Ge$_{6}$Ti$_{2}$V [C222, no. 21], neutral Va$_\text{Ge}$ (next to 5 Ge, 4 Ti and 1 V), vs. pure elements, 36 atoms/cell
functional: DFT-LDA
remark: doubtful: it includes the strain energy of another functional's geometry
formation energy: 2.2 eV

Fe3PdNi6 [P21/m]
functional: GGA-PBEsol
formation energy: 0.0 eV/atom

Ca$_{4}$PbTe$_{5}$ [I4/mmm, no. 139], (100) facet, 9.0 Å thick film
functional: GGA-PBEsol
surface energy: 0.6 J/m2

Ta2GeO6 [Cc], S substituting for O (site 4 of 6), 1 in 24
functional: HSE
substitution energy: 4.7 eV

Al$_{2}$Co$_{3}$Ga$_{2}$ [R-3m, no. 166]
functional: GGA-PBEsol
density of states within about 0.2 eV of the Fermi level: 0.716 states/eV per atom

CaInN [P4/nmm, no. 129], neutral Vac$_\text{N}$, 24 atoms per supercell
functional: mBEEF
density of states within about 0.4 eV of the Fermi level: 0.122 states/eV per atom

CuNi$_{4}$Rh$_{3}$ [Cmmm, no. 65]
functional: GGA-PBEsol
formation energy: 0.1 eV/atom

Ni4ZnAl3 [P4/mmm], (110) surface, 6.1 Å film
functional: GGA-PBEsol
density of states within about 0.2 eV of the Fermi level: 0.463 states/eV per atom